Computed values

Compound; Space group; Case; Functional; Remark; Result
reaction CS⁻(g) → C(g) + S⁻(g); -; -; ωB97M-V//ωB97X-D3(BJ); not checked against measurements; E_diss at 0 K 5.29 eV
a-Ga-Zn-O (cation ratio Ga:Zn = 1:2); -; O atom (bonded to 4 Zn at 1.91 to 2.15 Å), defect-free, melt-quenched sample 2; r2SCAN with semicore states; "such values missed their lab check; a learned potential made the glass"; nuclear quadrupole coupling constant C_Q of ¹⁷O 3.80 MHz
Ir; Fm-3m; Cl migration by the interstitial mechanism; DFT (r2SCAN); "not checked against measurements; the small cell strains the interstitial, raising its energy; the small cell strains the saddle, raising its energy"; "3D migration energy barrier E_m without zero-point correction 2.10 eV; migration energy for three-dimensional diffusion including zero-point energy 2.07 eV"
cation-codoped polar orthorhombic HfO2 containing In (6.25% of cation sites) and Ta (6.25% of cation sites); -; zero external stress, single Hf28In2Ta2O64 SQS cell, concerted ferroelectric switching via tetragonal geometry; HSE06 on r2SCAN+rVV10 geometries; -; calculated E_gap (at the transition state) 5.44 eV
O2 on Ru(0001) with every fcc hollow filled by H; -; non-dissociative adsorption, θ = 0.99 nm⁻²; r2SCAN+rVV10; "not checked against measurements; at best metastable, as a reacted form is lower in r2SCAN+rVV10; a bond of the surface opens"; adsorption energy E_ads (negative = exothermic) -0.64 eV
α-AlF3(01-12) with one extra AlF3 formula unit; -; reaction Al* + 3 F* + 3 SiBr4(g) → AlBr3(g) + 3 SiFBr3(g) at the added Al atom (originally bonded to 5 F), cell area 1.92 nm²; rev-vdW-DF2//r2SCAN+rVV10; r2SCAN+rVV10 missed its lab check on which materials etch; energy of the overall reaction per atom removed 2.14 eV
gas-phase SiH4 activation by Pt(CH3)2(CO)2 through oxidative addition to yield PtH(SiH3)(CH3)2(CO)2; -; -; ωB97X-D3(BJ); -; "product Si-H distance for the bond that was broken 2.69 Å; Si–H Mayer bond order in the product (broken bond) 0.09; interatomic distance R(Pt-Si) of the newly created bond in the product 2.35 Å; Mayer bond index for the Pt-Si bond formed in the product 0.81; interatomic distance R(Pt-H) of the newly created bond in the product 1.63 Å; Mayer bond index for the Pt-H bond formed in the product 0.72"
WSi2; I4/mmm; Si on W's site; LAK + defect scattering theory; "not checked against measurements; only the initial slope, as a whole at.% may add far less; may not be converged with the cell's size"; Δρ_0,avg/c in the dilute limit 230 μΩ cm per at.%
gaseous bis(tert-butylimido)bis(dimethylamido)molybdenum (Mo(NtBu)2(NMe2)2); -; "C atom (bonded to N and 3 C; one of 2 alike), isolated molecular species"; PBEsol ΔSCF on r2SCAN+rVV10 geometries; its lab check passed, but lacked some of these elements; "C 1s BE (vs. E_vac, one-point calibration to experiment) 291.11 eV; E_B(C 1s) − E_B(C 1s of C bonded to 4 H in gas-phase CH4) 0.27 eV"
Si; -; boron interstitial, charge 0, spin 1/2, about Cs symmetry, nucleus: B with 4 Si at 1.98 to 2.14 Å, part of the defect and with the most spin; hybrid DFT (HSE06); "this charge is never the stable one; in a test radical the isotropic part was over 25% off the all-electron value"; "¹¹B Fermi contact term A_iso 35.5 MHz; dipolar hyperfine coupling T of ¹¹B (A∥ = a_iso + 2T) 21.3 MHz"
gaseous AlH2(AsH3)⁻; -; singlet, anion of: (arsine)dihydridoaluminium; ωB97X-D3(BJ); -; "ZPVE 0.931 eV; lowest harmonic vibrational frequency 64 cm-1; largest harmonic wavenumber 2245 cm-1"
dissociation of adsorbed Mo(NH2)I2 into adsorbed Mo(NH)I2 and H on Mo/N-terminated β-Mo2N(001); -; -; optB88-vdW//rev-vdW-DF2; "the same calculation in rev-vdW-DF2 missed its lab check; the program warned about an electronic state"; forward activation barrier from the adsorbed reactant 1.50 eV
Ir(CH2CHCH2)(CH2CHCH) adsorbed on IrAl(110) exposing both Al and Ir atoms; -; -; RPBE//rev-vdW-DF2; the same calculation in rev-vdW-DF2 missed its lab check; formation energy w.r.t. Ir(s) + CH4(g) + H2(g) 6.85 eV
amorphous In-Ga-Zn-O (In:Ga:Zn = 1:4:1); -; "O atom (neighbours Ga at 1.82 Å (which has 5 O), Ga at 2.05 Å (4 O), In at 2.21 Å (4 O); 2.05 Å from the defect) at an O vacancy holding one H (charge -1; as H on metal; the missing O was bonded to 3 Ga; nearest metals Ga at 1.8 Å, Ga at 2.0 Å, Ga at 2.3 Å, In at 2.8 Å and Ga at 2.9 Å)"; LAK on r2SCAN geometries; "such values missed their lab check; a learned potential made the glass; metals trap two of the electrons, and in HSE06 such forms are almost never as stable as charge +1; includes a lasting rearrangement of the glass; the sign means little, as η is near 1"; "nuclear quadrupole coupling constant C_Q of ¹⁷O -2.59 MHz; EFG tensor asymmetry 0.90"
hydroxylated m-ZrO2(-111) with 4.5 bridging OH/nm²; -; "reaction [C4H9O]* + Ru(tmm)(CO)3 → [C4H9O]Ru(tmm)(CO)2* + CO (Ru(tmm)(CO)3 = tricarbonyl(trimethylenemethane)ruthenium) at a full inhibitor layer of butanal (bound by butanal + H* → C4H9O*; 3.0 per nm²), supercell area of 1.33 nm²"; ωB97M-V//r2SCAN+rVV10; "not checked against measurements; the separated products may be too high"; net reaction energy with reactants and products at infinite separation 1.04 eV
adsorbed MoOF4 on Mo(321); -; -; rev-vdW-DF2; some starts fell apart, so it may be short-lived; "change in zero-point energy upon adsorption -0.02 eV; total net Bader charge summed over the adsorbate atoms -2.15 e; work function change upon adsorption at one adsorbate per 1.11 nm² 0.88 eV; upper end of the adsorbate's harmonic vibrational spectrum 585 cm-1"
HNMe2 adsorbed on bare anatase TiO2(101); -; non-dissociative adsorption, θ = 0.86 nm⁻²; RPA+rSE@PBEsol//r2SCAN+rVV10; this method missed its lab check; adsorption energy E_ads (negative = exothermic) -1.68 eV
amorphous SiO2 with 4.1 Si-CH3 per nm²; -; "Si atom (in a molecule with no bond to the surface; bonded to 4 O) of intact adsorbed Si(OEt)4, coverage 0.69 per nm²"; PBEsol ΔSCF on r2SCAN+rVV10 geometries; "not checked against measurements; one small patch, and a learned potential made the glass"; core-level Si 2p3/2 binding-energy shift (relative to Si bonded to 4 O in gaseous Si(OEt)4) -0.66 eV
antiperovskite Sc3AlC; Pm-3m; r2SCAN structure; r2SCAN + Boltzmann transport with a constant mean free path; "this method missed its lab check; its Fermi surface is small, so slight doping could change this greatly"; "apparent carrier concentration from the magnitude of the mean Hall coefficient at 295 K 0.0624 ×10²² cm⁻³; Hall-effect mobility at 295 K per nm of carrier mean free path 6.10 cm²/Vs"
ZrB2; P6/mmm; Cu on B's site, rich limits set by the pure elements or spontaneous vacancies, ignoring other compounds; DFT (r2SCAN); "not checked against measurements; may not be converged with the cell's size"; "solution energy of Cu under Zr-rich conditions, relative to bulk Cu 0.78 eV; solution energy of Cu under B-rich conditions, relative to bulk Cu 2.38 eV"
Cl substituting for Ni at the Σ7 (321)[-111] symmetric tilt grain boundary in CsCl-type NiAl; -; 3.26 solute atoms per nm²; r2SCAN + Landauer transport; "this method missed its lab check on pure metals' clean boundaries; the solute changed the boundary's structure; may not be converged"; "additional specific resistance due to the solute 0.492 fΩ m²; specific resistance 1.23 fΩ m²; average reflection probability R 56.3 %; Landauer–Büttiker conductance per unit area 0.4574 ×10¹⁵ S/m²"
monoclinic CuAl(110); C2/m, no. 12; outer planes as cut: Al/Al/Cu/Al at depths of 0.0/0.5/0.9/1.3 Å, axes: 12.1 × 4.1 × 6.9 Å; RPBE//rev-vdW-DF2; not checked against measurements; electron work function 4.34 eV
amorphous In-Ga-Zn oxide (In:Ga:Zn = 1:1:2); -; "Zn atom (bonded to 4 O; 3.13 Å from the defect) at an O vacancy holding one H (charge +1; as H on metal; the missing O was bonded to 1 Ga and 2 Zn; nearest metals Zn at 1.7 Å, Zn at 1.8 Å, Ga at 2.6 Å, Zn at 3.1 Å and Ga at 3.2 Å)"; LAK on r2SCAN geometries; "such values missed their lab check; a learned potential made the glass"; ⁶⁷Zn quadrupolar coupling constant C_Q -27.5 MHz
GaN; -; gallium vacancy, lowest-energy structure taken separately for each charge; hybrid DFT (HSE06); not checked against measurements; "lowest principal value of the elastic dipole tensor for q = -1, E_F = E_VBM (positive = expansive) 2.8 eV; middle eigenvalue of the elastic dipole tensor, charge state -1, E_F at the valence band maximum (positive for lattice expansion) 2.9 eV; largest principal value of the elastic dipole tensor in charge state -1 with the Fermi level at the VBM (positive for lattice expansion) 7.0 eV"